* orthorhombic W2TeO9 [Cmmm], uniaxial [001] strain of -3.6%: DFT (PBEsol) elastic strain energy 39.56 meV per atom, uniaxial stress (+ tensile, − compressive) -24.69 GPa
* orthorhombic Sn9Si7 [Cmm2], biaxially strained by +1.6% in the (001) plane, cell otherwise fixed: MACE-MPA-0 (machine-learned potential) elastic strain energy 5.297 meV per atom, direction-averaged in-plane stress σ_ip (positive for tension) 1.792 GPa
* trigonal V2Nb3Ta3N8 [P3m1], uniaxial [11-20] strain of -3%: MACE-MPA-0 (machine-learned potential) elastic strain energy 13.80 meV per atom, uniaxial stress (+ tensile, − compressive) -14.45 GPa
* GeSi3 [C2], -4.5% biaxial strain in the (001) plane, other dimensions held: DFT (PBEsol) elastic strain energy 57.27 meV per atom, direction-averaged in-plane stress σ_ip (positive for tension) -10.01 GPa
* trigonal VGaC2 [P3m1], -2.25% uniaxial deformation along [0001], cell otherwise fixed: DFT (PBE) (remark: doubtful) elastic strain energy 5.155 meV per atom
* NbO2, sheet, -0.5% biaxial strain in its plane: PET-OMAD-S (machine-learned potential) elastic strain energy 1.013 meV per atom, avg. in-plane σ_2D (tension > 0) -1.314 N/m
* trigonal TiZrHfN3 [P3m1], (0001) in-plane biaxial strain of +2.4%: PET-MAD-S 1.6 (machine-learned potential) elastic strain energy 14.83 meV per atom, direction-averaged in-plane stress σ_ip (positive for tension) 8.791 GPa
* orthorhombic W2ZrHfP4 [Pmm2], (010) in-plane biaxial strain of -0.75%: DFT (r2SCAN) elastic strain energy 1.960 meV per atom, direction-averaged in-plane stress σ_ip (positive for tension) -2.566 GPa
* monoclinic LiPS3 [C2/m], uniaxial [010] strain of +1%: DFT (PBE) elastic strain energy 0.042 meV per atom, uniaxial stress (+ tensile, − compressive) 0.188 GPa
* orthorhombic Nb5Ti5Ge6 [Amm2], +3.6% uniaxial deformation along [100], cell otherwise fixed: CHGNet 0.3.0 (machine-learned potential) elastic strain energy 10.99 meV per atom, uniaxial stress (+ tensile, − compressive) 5.540 GPa
* Sb4S3Se3 [P21/m], +1% biaxial strain in the (001) plane: PET-MAD-S 1.6+D3(BJ) (machine-learned potential) elastic strain energy 1.071 meV per atom, direction-averaged in-plane stress σ_ip (positive for tension) 0.644 GPa
* SiO2 [P6222], +1% biaxial strain in the (10-10) plane: SCAN elastic strain energy 1.751 meV per atom, direction-averaged in-plane stress σ_ip (positive for tension) 2.223 GPa
* BiSb3Te6 [R3m], -1.5% biaxial strain in the (0001) plane: CHGNet 0.3.0+D3(BJ) (machine-learned potential) elastic strain energy 0.669 meV per atom, direction-averaged in-plane stress σ_ip (positive for tension) -0.235 GPa
* trigonal ZrSiC2 [P3m1], (0001) in-plane biaxial strain of +1%: DFT-LDA elastic strain energy 2.591 meV per atom, direction-averaged in-plane stress σ_ip (positive for tension) 3.182 GPa
* fresnoite (TiBa2Si2O8), biaxially strained by -2.25% in the (100) plane, cell otherwise fixed: rigid-ion Morse (force field) elastic strain energy 9.388 meV per atom, direction-averaged in-plane stress σ_ip (positive for tension) -4.826 GPa
* trigonal NiPt2Co [P3m1], biaxially strained by +3% in the (0001) plane, cell otherwise fixed: EAM (force field) elastic strain energy 34.82 meV per atom, direction-averaged in-plane stress σ_ip (positive for tension) 13.45 GPa